Simulation summary

[r²SCAN] chalcopyrite AgGaS₂ (space group I4̄2d), (100) biaxial strain, ε = +3.6%: electron band mass = 0.17 mₑ
[PET-OMat-S (machine-learned potential)] Mo₂Co₃Pt₂Ni (space group I4̄m2): bulk modulus K = 231 GPa